[PET-MAD-S 1.6 (machine-learned potential)] PbCdSe₂ in No. 156 (remark: without LO-TO splitting): highest zone-center phonon frequency = 173 cm-1
[PET-OMAD-S (machine-learned potential)] ScBiO₂Te in No. 107, ε_biax = -1% in the (110) plane (remark: without LO-TO splitting): highest zone-center phonon frequency = 479 cm-1